Simulation summary

[r²SCAN] Mg₄YCu₂ [R-3m]: a = 4.832 Å, c-axis length = 20.49 Å
[HSE06] P₄N₆O [Pnnm]: a = 6.124 Å, cell length b = 6.855 Å, c-axis length = 6.827 Å, D_calc = 2.595 g/cm3, average nearest-neighbor distance ⟨d_NN⟩ = 1.577 Å, min. internuclear distance = 1.556 Å
[r²SCAN] Be₂HgZnSe₄ [Cm], As(Se) center (next to 3 Be and 1 Zn), 6.25% As doping: a = 13.22 Å, cell length b = 3.855 Å, c-axis length = 6.764 Å, average of the 4 shortest interatomic distances from the doping site = 2.290 Å, ΔV/V (per-atom volumes) = -0.657 %
[r²SCAN] SrP₃ [C2/m]: a = 11.54 Å, cell length b = 7.448 Å, c-axis length = 8.611 Å